An O atom (bonded to 2 In and 1 Ga; 3.24 Å from the defect) at an O vacancy (charge +2; the missing O was bonded to 1 In and 2 Ga; nearest metals Ga at 1.6 Å, Ga at 2.1 Å, In at 2.3 Å, In at 3.3 Å and Zn at 3.6 Å) in amorphous InGaZnO4 (cooled at 270 K/ps) was studied in LAK on r²SCAN geometries (remark: such values missed their lab check; a learned potential made the glass; includes a lasting rearrangement of the glass), where its quadrupole coupling C_Q of ¹⁷O equals 5.18 MHz.